crystal & space group & theory & remark & energy of mixing from RhAl and CuAl in the Pm-3m structure [meV/atom] \\
\hline
CuRhAl2 & P4/mmm, #123 & WC & doubtful: it includes the strain energy of another functional's geometry & -23.56 \\